Relaxed structures from a DFT study of Al(dmap)(CH3)2 adsorbed on Al-terminated NiAl(100)

They can include metastable forms and reference structures, such as a clean host or a free molecule. Learned potentials proposed many of the starting structures, and made any amorphous part.

A slab (Al73C7H18NNi54O), relaxed in rev-vdW-DF2 with the first 72 atoms held:
154
Lattice="12.2214 0 0 0 12.2214 0 0 0 27.5" pbc="T T F"
Al 2.037 0 6
Al 6.111 0 6
Al 10.184 0 6
Al 0 2.037 6
Al 4.074 2.037 6
Al 8.148 2.037 6
Al 2.037 4.074 6
Al 6.111 4.074 6
Al 10.184 4.074 6
Al 0 6.111 6
Al 4.074 6.111 6
Al 8.148 6.111 6
Al 2.037 8.148 6
Al 6.111 8.148 6
Al 10.184 8.148 6
Al 0 10.184 6
Al 4.074 10.184 6
Al 8.148 10.184 6
Ni 0 0 7.44
Ni 4.074 0 7.44
Ni 8.148 0 7.44
Ni 2.037 2.037 7.44
Ni 6.111 2.037 7.44
Ni 10.184 2.037 7.44
Ni 0 4.074 7.44
Ni 4.074 4.074 7.44
Ni 8.148 4.074 7.44
Ni 2.037 6.111 7.44
Ni 6.111 6.111 7.44
Ni 10.184 6.111 7.44
Ni 0 8.148 7.44
Ni 4.074 8.148 7.44
Ni 8.148 8.148 7.44
Ni 2.037 10.184 7.44
Ni 6.111 10.184 7.44
Ni 10.184 10.184 7.44
Al 2.037 0 8.881
Al 6.111 0 8.881
Al 10.184 0 8.881
Al 0 2.037 8.881
Al 4.074 2.037 8.881
Al 8.148 2.037 8.881
Al 2.037 4.074 8.881
Al 6.111 4.074 8.881
Al 10.184 4.074 8.881
Al 0 6.111 8.881
Al 4.074 6.111 8.881
Al 8.148 6.111 8.881
Al 2.037 8.148 8.881
Al 6.111 8.148 8.881
Al 10.184 8.148 8.881
Al 0 10.184 8.881
Al 4.074 10.184 8.881
Al 8.148 10.184 8.881
Ni 0 0 10.321
Ni 4.074 0 10.321
Ni 8.148 0 10.321
Ni 2.037 2.037 10.321
Ni 6.111 2.037 10.321
Ni 10.184 2.037 10.321
Ni 0 4.074 10.321
Ni 4.074 4.074 10.321
Ni 8.148 4.074 10.321
Ni 2.037 6.111 10.321
Ni 6.111 6.111 10.321
Ni 10.184 6.111 10.321
Ni 0 8.148 10.321
Ni 4.074 8.148 10.321
Ni 8.148 8.148 10.321
Ni 2.037 10.184 10.321
Ni 6.111 10.184 10.321
Ni 10.184 10.184 10.321
Al 2.031 4.08 11.738
Al 2.029 12.219 11.748
Al 10.166 0.025 11.778
Al 4.099 2.034 11.772
Al 8.147 2.037 11.8
Al 12.198 2.033 11.762
Al 6.12 4.054 11.772
Al 10.181 4.077 11.784
Al 4.073 6.123 11.777
Al 8.169 6.108 11.778
Al 12.213 6.124 11.789
Al 2.041 8.148 11.785
Al 6.12 8.149 11.761
Al 10.177 8.138 11.788
Al 0.009 10.176 11.757
Al 4.072 10.177 11.785
Al 8.137 10.195 11.792
Al 6.122 12.206 11.795
Ni 4.024 4.086 13.127
Ni 10.203 10.203 13.105
Ni 0.011 0.006 13.209
Ni 4.021 0.027 13.197
Ni 2.025 2.03 13.195
Ni 0.058 4.06 13.155
Ni 6.148 6.137 13.185
Ni 1.997 10.204 13.232
Ni 10.159 2.008 13.34
Ni 8.133 4.063 13.31
Ni 2.046 6.119 13.287
Ni 10.155 6.171 13.328
Ni 0.022 8.145 13.294
Ni 4.098 8.114 13.275
Ni 6.12 10.092 13.259
Ni 8.151 0.097 13.394
Ni 6.166 1.956 13.361
Ni 8.106 8.127 13.368
Al 5.985 4.06 14.531
Al 10.286 4.092 14.536
Al 2.024 0.016 14.622
Al 0.021 2.051 14.614
Al 4.048 2.064 14.621
Al 2.045 4.049 14.627
Al 0.007 6.08 14.64
Al 2.073 8.173 14.639
Al 10.188 8.236 14.646
Al 4.024 10.204 14.602
Al 8.221 10.218 14.604
Al 12.189 10.202 14.638
Al 6.03 12.104 14.595
Al 10.24 12.151 14.633
Al 4.082 6.032 14.691
Al 8.126 6.06 14.66
Al 6.056 8.133 14.71
Al 8.17 2.134 14.798
O 7.628 5.736 16.466
H 6.374 9.34 16.572
H 9.276 4.535 16.66
Al 5.767 6.165 16.725
C 6.109 8.31 16.88
N 8.166 2.243 17.02
H 7.656 0.187 17.163
H 6.258 1.312 17.157
H 10.228 2.767 17.244
H 6.579 3.605 17.17
H 9.884 1.027 17.27
C 8.393 4.809 17.28
C 7.282 1.155 17.525
H 6.947 8.035 17.546
H 5.183 8.437 17.465
C 9.516 2.01 17.597
C 7.602 3.521 17.577
H 9.466 6.419 18.229
C 8.91 5.516 18.521
H 7.278 1.158 18.63
C 5.24 5.755 18.588
H 9.457 2.031 18.7
H 7.51 3.382 18.671
H 5.117 4.676 18.774
H 4.248 6.209 18.751
H 9.594 4.854 19.074
H 8.088 5.802 19.192
H 5.913 6.161 19.361

A slab (Al73C7H18NNi54O), relaxed in rev-vdW-DF2 with the first 72 atoms held:
154
Lattice="12.2214 0 0 0 12.2214 0 0 0 27.5" pbc="T T F"
Al 2.037 0 6
Al 6.111 0 6
Al 10.184 0 6
Al 0 2.037 6
Al 4.074 2.037 6
Al 8.148 2.037 6
Al 2.037 4.074 6
Al 6.111 4.074 6
Al 10.184 4.074 6
Al 0 6.111 6
Al 4.074 6.111 6
Al 8.148 6.111 6
Al 2.037 8.148 6
Al 6.111 8.148 6
Al 10.184 8.148 6
Al 0 10.184 6
Al 4.074 10.184 6
Al 8.148 10.184 6
Ni 0 0 7.44
Ni 4.074 0 7.44
Ni 8.148 0 7.44
Ni 2.037 2.037 7.44
Ni 6.111 2.037 7.44
Ni 10.184 2.037 7.44
Ni 0 4.074 7.44
Ni 4.074 4.074 7.44
Ni 8.148 4.074 7.44
Ni 2.037 6.111 7.44
Ni 6.111 6.111 7.44
Ni 10.184 6.111 7.44
Ni 0 8.148 7.44
Ni 4.074 8.148 7.44
Ni 8.148 8.148 7.44
Ni 2.037 10.184 7.44
Ni 6.111 10.184 7.44
Ni 10.184 10.184 7.44
Al 2.037 0 8.881
Al 6.111 0 8.881
Al 10.184 0 8.881
Al 0 2.037 8.881
Al 4.074 2.037 8.881
Al 8.148 2.037 8.881
Al 2.037 4.074 8.881
Al 6.111 4.074 8.881
Al 10.184 4.074 8.881
Al 0 6.111 8.881
Al 4.074 6.111 8.881
Al 8.148 6.111 8.881
Al 2.037 8.148 8.881
Al 6.111 8.148 8.881
Al 10.184 8.148 8.881
Al 0 10.184 8.881
Al 4.074 10.184 8.881
Al 8.148 10.184 8.881
Ni 0 0 10.321
Ni 4.074 0 10.321
Ni 8.148 0 10.321
Ni 2.037 2.037 10.321
Ni 6.111 2.037 10.321
Ni 10.184 2.037 10.321
Ni 0 4.074 10.321
Ni 4.074 4.074 10.321
Ni 8.148 4.074 10.321
Ni 2.037 6.111 10.321
Ni 6.111 6.111 10.321
Ni 10.184 6.111 10.321
Ni 0 8.148 10.321
Ni 4.074 8.148 10.321
Ni 8.148 8.148 10.321
Ni 2.037 10.184 10.321
Ni 6.111 10.184 10.321
Ni 10.184 10.184 10.321
Al 8.144 10.193 11.745
Al 2.024 -0.001 11.752
Al 6.103 0.029 11.767
Al 4.089 2.049 11.779
Al 12.205 2.031 11.754
Al 8.12 2.055 11.781
Al 2.064 4.077 11.786
Al 6.123 4.086 11.816
Al 10.159 4.086 11.791
Al 0.016 6.119 11.768
Al 4.101 6.112 11.803
Al 8.15 6.092 11.811
Al 2.048 8.149 11.78
Al 6.095 8.126 11.781
Al 10.199 8.139 11.772
Al 4.071 10.162 11.769
Al 12.209 10.172 11.777
Al 10.184 12.209 11.753
Ni 10.175 1.997 13.144
Ni 8.144 8.182 13.112
Ni 1.982 1.993 13.161
Ni 0.001 4.105 13.197
Ni 2.016 10.233 13.172
Ni 6.101 10.219 13.205
Ni 10.17 10.214 13.236
Ni 4.074 12.194 13.198
Ni 8.13 12.197 13.183
Ni 4.141 4.11 13.328
Ni 2.066 6.113 13.261
Ni 10.304 6.107 13.324
Ni 4.114 8.114 13.333
Ni 12.208 8.099 13.282
Ni 12.188 12.201 13.296
Ni 6.105 2.072 13.368
Ni 8.107 4.077 13.382
Ni 6.096 6.085 13.459
Al 2.033 0.006 14.633
Al 10.142 0.008 14.638
Al 4.001 1.994 14.562
Al 8.2 1.964 14.597
Al 12.173 2.052 14.611
Al 2.021 3.935 14.584
Al 10.217 4.011 14.613
Al 8.245 6.198 14.61
Al 2.037 8.235 14.565
Al 6.191 8.21 14.615
Al 10.127 8.194 14.6
Al 0 10.148 14.633
Al 4.05 10.196 14.619
Al 8.132 10.18 14.625
Al 6.103 12.212 14.631
Al 4.001 6.115 14.746
Al 6.113 4.066 14.809
Al 0.122 6.066 14.755
O 3.607 5.891 16.606
H 11.622 7.172 16.648
Al 1.926 4.992 16.833
C 0.108 6.345 16.867
H 6.437 6.289 16.857
N 6.146 4.205 17.03
H 7.768 2.829 17.134
H 8.249 4.549 17.112
H 4.185 3.401 17.259
H 5.512 2.219 17.354
H 4.893 8.175 17.424
C 7.51 3.834 17.501
C 5.906 5.602 17.538
H 11.764 5.637 17.495
H 0.845 6.881 17.502
C 5.201 3.234 17.637
C 4.47 6.067 17.761
C 4.467 7.525 18.205
H 3.436 7.856 18.398
H 6.392 5.683 18.529
H 7.533 3.836 18.605
H 4.026 5.454 18.561
H 5.213 3.323 18.738
C 1.774 4.444 18.732
H 0.793 3.956 18.861
H 2.529 3.705 19.041
H 5.052 7.655 19.128
H 1.81 5.285 19.447

A slab (Al73C7H18NNi54O), relaxed in rev-vdW-DF2 with the first 72 atoms held:
154
Lattice="12.2214 0 0 0 12.2214 0 0 0 27.5" pbc="T T F"
Al 2.037 0 6
Al 6.111 0 6
Al 10.184 0 6
Al 0 2.037 6
Al 4.074 2.037 6
Al 8.148 2.037 6
Al 2.037 4.074 6
Al 6.111 4.074 6
Al 10.184 4.074 6
Al 0 6.111 6
Al 4.074 6.111 6
Al 8.148 6.111 6
Al 2.037 8.148 6
Al 6.111 8.148 6
Al 10.184 8.148 6
Al 0 10.184 6
Al 4.074 10.184 6
Al 8.148 10.184 6
Ni 0 0 7.44
Ni 4.074 0 7.44
Ni 8.148 0 7.44
Ni 2.037 2.037 7.44
Ni 6.111 2.037 7.44
Ni 10.184 2.037 7.44
Ni 0 4.074 7.44
Ni 4.074 4.074 7.44
Ni 8.148 4.074 7.44
Ni 2.037 6.111 7.44
Ni 6.111 6.111 7.44
Ni 10.184 6.111 7.44
Ni 0 8.148 7.44
Ni 4.074 8.148 7.44
Ni 8.148 8.148 7.44
Ni 2.037 10.184 7.44
Ni 6.111 10.184 7.44
Ni 10.184 10.184 7.44
Al 2.037 0 8.881
Al 6.111 0 8.881
Al 10.184 0 8.881
Al 0 2.037 8.881
Al 4.074 2.037 8.881
Al 8.148 2.037 8.881
Al 2.037 4.074 8.881
Al 6.111 4.074 8.881
Al 10.184 4.074 8.881
Al 0 6.111 8.881
Al 4.074 6.111 8.881
Al 8.148 6.111 8.881
Al 2.037 8.148 8.881
Al 6.111 8.148 8.881
Al 10.184 8.148 8.881
Al 0 10.184 8.881
Al 4.074 10.184 8.881
Al 8.148 10.184 8.881
Ni 0 0 10.321
Ni 4.074 0 10.321
Ni 8.148 0 10.321
Ni 2.037 2.037 10.321
Ni 6.111 2.037 10.321
Ni 10.184 2.037 10.321
Ni 0 4.074 10.321
Ni 4.074 4.074 10.321
Ni 8.148 4.074 10.321
Ni 2.037 6.111 10.321
Ni 6.111 6.111 10.321
Ni 10.184 6.111 10.321
Ni 0 8.148 10.321
Ni 4.074 8.148 10.321
Ni 8.148 8.148 10.321
Ni 2.037 10.184 10.321
Ni 6.111 10.184 10.321
Ni 10.184 10.184 10.321
Al 6.115 0.006 11.75
Al 10.159 8.145 11.744
Al 8.144 2.027 11.751
Al 12.217 2.041 11.773
Al 4.072 2.063 11.79
Al 2.045 4.097 11.802
Al 6.102 4.098 11.792
Al 10.206 4.068 11.764
Al 0.033 6.091 11.781
Al 4.065 6.123 11.822
Al 8.124 6.109 11.767
Al 2.047 8.145 11.808
Al 6.09 8.127 11.782
Al 0.011 10.194 11.778
Al 4.052 10.159 11.795
Al 8.162 10.184 11.752
Al 2.033 12.219 11.772
Al 10.2 12.209 11.777
Ni 12.157 8.131 13.1
Ni 6.143 10.208 13.098
Ni 2.033 2.035 13.241
Ni 6.144 2.015 13.174
Ni 10.125 2.017 13.179
Ni 8.183 4.072 13.196
Ni 10.175 6.098 13.185
Ni 8.154 8.133 13.229
Ni 10.15 10.164 13.236
Ni 4.051 12.219 13.212
Ni 0.033 4.108 13.306
Ni 4.061 4.138 13.328
Ni 0.055 12.194 13.281
Ni 8.173 12.2 13.288
Ni 6.099 6.134 13.365
Ni 4.031 8.109 13.383
Ni 2.05 10.287 13.374
Ni 2.094 6.073 13.493
Al 12.131 2.027 14.543
Al 4.213 2.022 14.607
Al 8.134 2.044 14.633
Al 6.159 4.03 14.618
Al 10.19 4.055 14.622
Al 8.183 6.09 14.608
Al 12.169 6.172 14.634
Al 10.19 8.122 14.629
Al 1.907 8.211 14.59
Al 6.139 8.255 14.587
Al 12.162 10.117 14.607
Al 4.16 10.218 14.633
Al 8.122 10.163 14.631
Al 6.107 12.182 14.603
Al 10.221 12.216 14.628
Al 2.033 3.961 14.7
Al 2.083 0.12 14.765
Al 4.13 6.123 14.83
O 2.116 3.568 16.554
H 0.957 11.635 16.633
Al 3.096 1.936 16.84
C 1.768 0.129 16.881
H 1.667 5.533 16.918
N 4.138 6.291 17.074
H 5.974 7.366 17.123
H 3.838 8.388 17.105
H 6.143 5.59 17.215
H 2.336 7.433 17.235
H 1.204 0.856 17.502
H 4.277 4.25 17.508
C 2.151 4.701 17.465
C 5.54 6.447 17.546
C 3.39 7.485 17.545
H 2.463 11.79 17.528
C 3.607 5.08 17.778
H 0.308 4.098 18.4
H 5.556 6.515 18.648
H 3.443 7.547 18.647
C 3.698 1.758 18.719
C 1.32 4.404 18.702
H 4.342 0.863 18.768
H 3.723 5.259 18.864
H 4.308 2.597 19.088
H 1.77 3.607 19.31
H 1.237 5.309 19.323
H 2.875 1.599 19.435

A slab (Al73C7H18NNi54O), relaxed in rev-vdW-DF2 with the first 72 atoms held:
154
Lattice="12.2214 0 0 0 12.2214 0 0 0 27.5" pbc="T T F"
Al 2.037 0 6
Al 6.111 0 6
Al 10.184 0 6
Al 0 2.037 6
Al 4.074 2.037 6
Al 8.148 2.037 6
Al 2.037 4.074 6
Al 6.111 4.074 6
Al 10.184 4.074 6
Al 0 6.111 6
Al 4.074 6.111 6
Al 8.148 6.111 6
Al 2.037 8.148 6
Al 6.111 8.148 6
Al 10.184 8.148 6
Al 0 10.184 6
Al 4.074 10.184 6
Al 8.148 10.184 6
Ni 0 0 7.44
Ni 4.074 0 7.44
Ni 8.148 0 7.44
Ni 2.037 2.037 7.44
Ni 6.111 2.037 7.44
Ni 10.184 2.037 7.44
Ni 0 4.074 7.44
Ni 4.074 4.074 7.44
Ni 8.148 4.074 7.44
Ni 2.037 6.111 7.44
Ni 6.111 6.111 7.44
Ni 10.184 6.111 7.44
Ni 0 8.148 7.44
Ni 4.074 8.148 7.44
Ni 8.148 8.148 7.44
Ni 2.037 10.184 7.44
Ni 6.111 10.184 7.44
Ni 10.184 10.184 7.44
Al 2.037 0 8.881
Al 6.111 0 8.881
Al 10.184 0 8.881
Al 0 2.037 8.881
Al 4.074 2.037 8.881
Al 8.148 2.037 8.881
Al 2.037 4.074 8.881
Al 6.111 4.074 8.881
Al 10.184 4.074 8.881
Al 0 6.111 8.881
Al 4.074 6.111 8.881
Al 8.148 6.111 8.881
Al 2.037 8.148 8.881
Al 6.111 8.148 8.881
Al 10.184 8.148 8.881
Al 0 10.184 8.881
Al 4.074 10.184 8.881
Al 8.148 10.184 8.881
Ni 0 0 10.321
Ni 4.074 0 10.321
Ni 8.148 0 10.321
Ni 2.037 2.037 10.321
Ni 6.111 2.037 10.321
Ni 10.184 2.037 10.321
Ni 0 4.074 10.321
Ni 4.074 4.074 10.321
Ni 8.148 4.074 10.321
Ni 2.037 6.111 10.321
Ni 6.111 6.111 10.321
Ni 10.184 6.111 10.321
Ni 0 8.148 10.321
Ni 4.074 8.148 10.321
Ni 8.148 8.148 10.321
Ni 2.037 10.184 10.321
Ni 6.111 10.184 10.321
Ni 10.184 10.184 10.321
Al 2.033 8.155 11.746
Al 6.12 0.025 11.788
Al 4.08 2.049 11.806
Al 8.097 2.04 11.788
Al 12.215 2.036 11.759
Al 2.06 4.055 11.781
Al 6.099 4.075 11.813
Al 10.149 4.085 11.777
Al 0 6.119 11.751
Al 4.093 6.082 11.774
Al 8.137 6.123 11.804
Al 6.129 8.137 11.771
Al 10.193 8.155 11.785
Al 4.094 10.173 11.753
Al 8.165 10.198 11.785
Al 12.218 10.174 11.782
Al 2.04 12.218 11.756
Al 10.178 12.205 11.776
Ni 0.029 0.006 13.147
Ni 10.127 2.055 13.112
Ni 2.035 6.111 13.124
Ni 4.044 12.164 13.141
Ni 12.207 4.055 13.174
Ni 10.227 6.08 13.193
Ni 4.06 8.146 13.151
Ni 1.972 2.042 13.292
Ni 6.09 6.074 13.324
Ni 0.053 8.156 13.261
Ni 8.162 8.247 13.279
Ni 2.073 10.147 13.269
Ni 6.177 10.19 13.261
Ni 10.172 10.186 13.334
Ni 8.175 12.186 13.324
Ni 6.115 2.155 13.427
Ni 4.072 4.056 13.409
Ni 8.105 4.077 13.371
Al 6.044 0.014 14.564
Al 10.307 0.05 14.627
Al 4.009 1.927 14.605
Al 8.192 1.988 14.643
Al 1.962 4.113 14.638
Al 0.043 6.093 14.609
Al 3.988 6.166 14.601
Al 8.207 6.189 14.598
Al 2.074 8.108 14.634
Al 6.077 8.143 14.558
Al 10.236 8.095 14.6
Al 0.021 10.213 14.627
Al 4.125 10.17 14.616
Al 2.028 12.19 14.62
Al 12.137 2.025 14.665
Al 10.231 4.129 14.708
Al 6.097 4.151 14.831
Al 8.166 10.217 14.838
O 8.537 1.913 16.48
Al 10.398 2.353 16.67
C 8.133 10.119 16.841
H 6.553 1.719 16.894
N 6.051 4.234 17.052
H 5.15 6.163 17.113
H 3.94 4.122 17.199
H 6.936 6.169 17.16
H 8.276 9.082 17.189
H 7.173 10.479 17.246
H 4.758 2.543 17.284
H 8.138 4.166 17.34
H 8.945 10.727 17.274
C 7.447 2.113 17.414
C 6.035 5.649 17.516
C 4.82 3.596 17.593
C 7.254 3.609 17.695
H 7.867 0.251 18.424
C 10.888 2.485 18.581
H 11.927 2.848 18.636
H 6.003 5.674 18.619
C 7.654 1.296 18.679
H 4.825 3.655 18.695
H 7.162 3.78 18.784
H 10.848 1.516 19.103
H 10.264 3.203 19.139
H 6.732 1.324 19.282
H 8.476 1.69 19.29
